DFT results

compound, space group, system, functional, result
Cd5SSeTe3, R3m, R3m order with 14% unlike pairs, DFT (r2SCAN), cell volume per atom 31.9 Å^3/atom
CsRbNiCl5, Imm2, -, PET-OMat-S (machine-learned potential), cell volume per atom 32.9 Å^3/atom
CaInAlSe₄, "I4̄, No. 82", +2% (100) biaxial strain, DFT (PBEsol), energy relative to the unstrained structure 2.900 meV per atom; half-trace of the in-plane stress tensor (compression negative) 0.843 GPa
Ta₂Nb₄As₃Bi₃, "Cm, No. 8", -, SOGGA, density of states within about 0.4 eV of the Fermi energy 0.431 states/eV per atom